Task: estimate the ωB97M-V//r2SCAN+rVV10 result for the reaction Y* + F* + HBr(g) → YBr* + HF(g) at a top Y atom (originally bonded to 8 F) on YF3(010) slab (1.66 nm² slab cell) (remark: not checked against measurements).
Answer: reaction energy of the ligand's uptake 0.03 eV

Task: estimate the ωB97M-V//r2SCAN+rVV10 result for the reaction Sn* + THF(g) → Sn(THF)* at a top Sn atom (originally bonded to 5 O and 1 F) on fluorine-terminated rutile SnO2(110) at 9.3 F nm⁻² (1.29 nm² slab cell) (remark: not checked against measurements; a state may be metastable; sensitive to the slab's thickness).
Answer: reaction energy of the ligand's uptake 0.61 eV

Q: What does RPBE//r2SCAN+rVV10 give for the reaction GaBr2* + F* + HBr(g) → GaBr3* + HF(g) at a top Ga atom (originally bonded to 3 N and 3 F) on GaN(0001), with three F for every four top Ga atoms (1.40 nm² cell) (remark: not checked against measurements; a state may be metastable; the polar slab has an unscreened field)?
A: The reaction energy of the ligand's uptake is -0.27 eV.

Task: estimate the r2SCAN+rVV10 result for the reaction Sc(NMe2)2* + F* + Ga(NMe2)3(g) → Sc(NMe2)3* + GaF(NMe2)2(g) at a top Sc atom (originally bonded to 5 F) on ScF3(100) at its fivefold site (1.62 nm² cell) (remark: not checked against measurements; a state may be metastable; includes a rearrangement of the surface).
Answer: reaction energy of the ligand's uptake 0.87 eV

Task: estimate the rev-vdW-DF2//r2SCAN+rVV10 result for the reaction Zn* + PMe3(g) → Zn(PMe3)* at the added Zn atom (originally bonded to 5 F) on ZnF2(110) with one added ZnF2 unit (1.65 nm² cell) (remark: not checked against measurements; a state may be metastable).
Answer: reaction energy of the ligand's uptake -1.90 eV

Task: estimate the r2SCAN+rVV10 result for the reaction Ti(tfac)3* + Htfac(g) → Ti(tfac)4* + H* (on O) (tfac = trifluoroacetylacetonate) at a top Ti atom (originally bonded to 5 O) on clean TiO2(110) (rutile) (1.15 nm² slab cell) (remark: not checked against measurements; a state may be metastable; crowded by its periodic images; sensitive to the slab's thickness).
Answer: reaction energy of the ligand's uptake -1.01 eV

Q: What does r2SCAN+rVV10 give for the reaction YCl3* + CH3CN(g) → YCl3(CH3CN)* at a top Y atom (originally bonded to 5 O) on clean Y2O3(111) slab with the bixbyite structure (1.94 nm² slab cell) (remark: not checked against measurements; a state may be metastable)?
A: The reaction energy of the ligand's uptake is -0.04 eV.

Q: What does rev-vdW-DF2//r2SCAN+rVV10 give for the reaction Si(OiPr)2* + iPrOH(g) → Si(OiPr)3* + H* (on O) at a top Si atom (originally bonded to 4 O) on amorphous SiO2 with 1.4 free OH per nm² (1.45 nm² slab cell) (remark: not checked against measurements; a state may be metastable; another Si also takes a fifth neighbour, which the equation doesn't show; one patch of a glass that a learned potential made; the site is in a strained three-membered ring; the surface is metastable, as it has a lower form)?
A: The reaction energy of the ligand's uptake is -0.65 eV.

Q: What does rev-vdW-DF2//r2SCAN+rVV10 give for the reaction Ga(dmae)2* + F* + Hdmae(g) → Ga(dmae)3* + HF(g) (dmae = 2-dimethylaminoethoxide) at a top Ga atom (originally bonded to 3 F and 2 O) on fluorinated β-Ga2O3(010), with 11.6 F per nm² (1.37 nm² cell) (remark: not checked against measurements; a state may be metastable; crowded by its periodic images; the surface is metastable, as it has a lower form)?
A: The reaction energy of the ligand's uptake is -0.16 eV.

Q: What does rev-vdW-DF2//r2SCAN+rVV10 give for the reaction Cu* + Cl* + Hacac(g) → Cu(acac)* + HCl(g) at a top Cu atom (originally bonded to 3 Cl) on CuCl(110) (1.60 nm² cell) (remark: not checked against measurements; the whole slab distorted, so it may not be the real surface)?
A: The reaction energy of the ligand's uptake is 0.75 eV.

Task: estimate the rev-vdW-DF2//r2SCAN+rVV10 result for the reaction Zn(SMe2)* + SMe2(g) → Zn(SMe2)2* at a top Zn atom (originally bonded to 4 Cl) on δ-ZnCl2(100) (1.82 nm² cell) (remark: not checked against measurements; a state may be metastable).
Answer: reaction energy of the ligand's uptake -0.27 eV

Q: What does HSE06-D3(BJ)//r2SCAN+rVV10 give for the reaction SrI* + F* + SiI4(g) → SrI2* + SiFI3(g) at a top Sr atom (originally bonded to 7 F) on SrF2(111) (1.29 nm² cell) (remark: not checked against measurements; a state may be metastable)?
A: The reaction energy of the ligand's uptake is -0.70 eV.